DFT results

Calculations on one impact of a neutral 36 eV Ar atom on graphite(0001) (incident along the normal, on a line that passes 0.70 Å from C at the top and 0.72 Å from C at the top, slab at 0 K, depths below the host's highest atom, negative above it) with r2SCAN molecular dynamics (remark: one trajectory, not a mean) yield an E_kin of the projectile at 66.8 fs of 0.66 eV, an E_kin of the projectile at 93.7 fs of 1.62 eV, an E_kin of the projectile at 113.4 fs of 2.85 eV, an E_kin of the projectile at 128.3 fs of 3.78 eV and an E_kin of the projectile at 144.3 fs of 4.00 eV.

Calculations on a superlattice of alternating (111) layers of perovskite SrTiO3 and SrZrO3 (period of 3 + 1 cation planes, relaxed to zero stress, P-1, pseudocubic frame with a ≤ b ≤ c) with LDA (remark: the same calculation in r2SCAN+rVV10 missed its lab check; omits the quantum motion that keeps real SrTiO3 non-polar) yield a soft TO mode frequency for E ∥ a of 90 1/cm, a wavenumber of the soft transverse optical phonon polarised along b of 76 1/cm, a frequency of the c-polarised soft phonon of 90 1/cm, a proportion of the ionic dielectric response along a arising from the soft phonon of 0.10, a fractional soft-mode contribution to ε_ion along b of 0.20 and a fractional soft-mode contribution to ε_ion along c of 0.27.

With rev-vdW-DF2 with HSE06 band edges, we obtain for a Si_Cu center in Cu2O (No. 224) (using elemental reference phases for the atomic chemical potentials) (remark: not checked against measurements) a formation energy (EF = Eg/2) of 0.06 eV and a ground-state defect charge for EF − EV = Eg/2 of 1 e.

With HSE06-D3(BJ)//r2SCAN+rVV10 with a CCSD(T) cluster correction, we obtain for the etch step (*N)2(*NH)Si(CH3) + HF(g) + H2O(g) → (*N)2(*NH)SiF + CH4(g) + H2O(g) (HF replacing CH3, with H2O as the proton's relay) on NH2/NH-terminated β-Si3N4(0001) (6.0 NH2/nm², 6.0 NH/nm²) (computational cell spanning 1.50 nm² in the surface plane) (remark: not checked against measurements) a ΔE_ads of the co-adsorbed reactant pair (negative if favorable) of -1.15 eV, a net energy change from isolated reactants to isolated products of -1.76 eV, an adsorbed product complex energy with respect to the isolated reactants of -2.17 eV and a total desorption energy of the two gaseous products of 0.42 eV.

Calculations on Zn(C2H5)(acac)* → Zn(C2H5)* + acac* on Ir(111) (acac: acetylacetonate) with RPBE//rev-vdW-DF2 (remark: this method puts whole depositions too far uphill) yield a reaction energy at infinite separation of the adsorbed species of -0.30 eV.

Calculations on the hydrogen-terminated (100) surface of Si0.5Ge0.5 in the 2×1 reconstruction, each dimer atom singly capped, following adsorption of 13.1 oxygen atoms per square nanometer (simulation cell with a 1.23 nm² cross-section parallel to the surface) with r2SCAN+rVV10 (remark: a rebuilt layer, which a real surface needn't reach; one random arrangement of the alloy) yield an initial mean Bader charge of surface Ge later bonded to 1 added O of 0.14 e, a mean net atomic charge (Bader) after modification, surface Ge with 1 added O neighbours of 0.72 e, a mean length of the intact back bonds to Ge, Si before the modification (surface Ge bonded to 1 O of the added atoms) of 2.429 Å and a mean length of the intact back bonds to Ge, Si after the modification (surface Ge bonded to 1 O of the added atoms) of 2.420 Å.

With HSE06, we obtain for an O vacancy near the interface of amorphous HfO2 on amorphous SiO2 (3.1 Å into the amorphous SiO2 from interface 1, at a site bonded to 2 Si) (remark: one site in one model) a spin-only total magnetic moment of the supercell, charge state +2 of 0.00 μ_B and a shortest Si···Si separation across the vacancy, charge state +2 of 4.19 Å.

Calculations on dissociation of adsorbed CH3C into CH2C* and H* on Si-terminated NbSi2(10-12) with harmonic transition-state theory on r2SCAN+rVV10//rev-vdW-DF2 (remark: the same calculation in rev-vdW-DF2 missed its lab check on barriers; the barrier may be too low, as DFT didn't follow the whole path) yield a log10 kf(200 °C) in s⁻¹ of 5.0, a log10 kf(300 °C) in s⁻¹ of 6.3, a log10 kf(400 °C) in s⁻¹ of 7.3 and a log₁₀(k_−1/s⁻¹), reverse step, per site with θ = 1 for each reacting adsorbate, T = 300 °C of 6.0.